DFT results

When the reaction O-H* + Ru(C6H6)(chd) → O-Ru(C6H6)(chd·H)* (Ru(C6H6)(chd) = (benzene)(1,3-cyclohexadiene)ruthenium) on amorphous SiO2 with 4.1 OH/nm² (1.45 nm² cell) is calculated with r²SCAN+rVV10 (remark: this method missed its lab check on barriers; a lower path may exist; one patch of a glass that a learned potential made; the slab has a lower form), the activation barrier (from the adsorbed state) is 0.75 eV and the transition-state energy (relative to the separated reactants) is -0.33 eV.
When the gas-phase reaction Ta(NEt)I3 → Ta(NEt)I2 + I is calculated with ωB97M(2)//PBE0-D3(BJ), the bond dissociation enthalpy at 298 K is 341.2 kJ/mol.